Calculated properties

At the HSE06 level, Sc5Co4Sb in P4/mmm, #123 (spins alternating (110) planes) shows a calculated band gap of 0.00 eV.